Simulation summary

Zr2WCr2Mo [C2/m]
functional: revTPSS
remark: doubtful: it includes the strain energy of another functional's geometry
ΔEf: -0.03 eV per atom

magnesium telluride (MgTe) [P-3m1]
functional: RPA@r²SCAN
ΔEf: -1.03 eV per atom
expt.: MgTe (wurtzite (B4), P63mc): formation enthalpy = -208 kJ/mol (298 K)

FeK2Se2 [Ibam]
functional: GGA-PBEsol
ΔEf: -0.78 eV per atom

C8H21NO4Se [P-1]
functional: SevenNet-l3i5+D3(BJ) (machine-learned potential)
ΔEf: -0.34 eV per atom

Sn2Ga3PdCa3 [P-62m]
functional: GGA-PBEsol
ΔEf: -0.62 eV per atom

Al4Rh2Mn [P4/mmm]
functional: BLYP
remark: doubtful: it includes the strain energy of another functional's geometry
ΔEf: -0.77 eV per atom

WSrF6 [Fm-3m], started as Fm-3m
functional: r²SCAN
ΔEf: -3.06 eV per atom

K2CdSn [Cmcm]
functional: SevenNet-0 (machine-learned potential)
ΔEf: -0.25 eV per atom

GaCo3Mn2 [P-3m1]
functional: SOGGA
ΔEf: -0.17 eV per atom

NbY3O7 [Pnma]
functional: vdW-DF
remark: doubtful: it includes the strain energy of another functional's geometry
ΔEf: -3.60 eV per atom

PtBaGe2 [R-3m]
functional: r²SCAN
ΔEf: -0.77 eV per atom

InSbTe3 [Cmc2_1]
functional: r²SCAN+D3(BJ)
ΔEf: -0.26 eV per atom

Cd2HgTe3 [Imm2]
functional: GGA-PBEsol
ΔEf: -0.30 eV per atom

GaNaAsH [P6_3mc]
functional: WC
remark: doubtful: it includes the strain energy of another functional's geometry
ΔEf: -0.34 eV per atom

AuYTe2 [P-3m1]
functional: GGA-PBEsol
ΔEf: -0.81 eV per atom

CoCuAl [Imma]
functional: MACE-MPA-0 (machine-learned potential)
ΔEf: -0.06 eV per atom

VTi2Te4 [P-1]
functional: GGA-PBEsol
ΔEf: -0.64 eV per atom

Sn6Ru5Fe [C2/m]
functional: GGA-PBEsol
ΔEf: -0.04 eV per atom

InAlAu2Ti2 [P-4m2]
functional: r²SCAN+rVV10
ΔEf: -0.44 eV per atom

lead zirconate (PbZrO3) [Amm2]
functional: GGA-PBEsol
ΔEf: -2.54 eV per atom

CaTa7O9 [P4/mmm]
functional: DFT-LDA
remark: doubtful: it includes the strain energy of another functional's geometry
ΔEf: -2.61 eV per atom

Mg3BaGe8O20 [Pm]
functional: MACE-MPA-0 (machine-learned potential)
ΔEf: -2.03 eV per atom

strontium magnesium fluoride (SrMgF4) [Cmcm]
functional: r²SCAN
ΔEf: -4.02 eV per atom

CuAg3S2 [I4_1/a]
functional: GGA-PBEsol
ΔEf: -0.07 eV per atom

CsRbCd2Bi2 [P4mm]
functional: GGA-PBEsol
ΔEf: -0.33 eV per atom

NbTaSe [I4mm]
functional: PET-MAD-S 1.6 (machine-learned potential)
remark: doubtful: it includes the strain energy of another functional's geometry
ΔEf: -0.58 eV per atom

HfAg2TeO6 [R3]
functional: DFT-LDA
remark: doubtful: it includes the strain energy of another functional's geometry
ΔEf: -1.65 eV per atom

CaRh3Sn2 [P6/mmm]
functional: r²SCAN+SOC
ΔEf: -0.57 eV per atom

GaNbHf2 [Cmcm]
functional: optPBE-vdW
remark: doubtful: it includes the strain energy of another functional's geometry
ΔEf: -0.23 eV per atom

Ni3AuSe [Pm-3m]
functional: r²SCAN
ΔEf: 0.38 eV per atom

Y2Sr2O5 [P4/mmm]
functional: HSE
ΔEf: -3.08 eV per atom

TaNb3As2Bi2 [Cm]
functional: DFT-LDA
remark: doubtful: it includes the strain energy of another functional's geometry
ΔEf: -0.14 eV per atom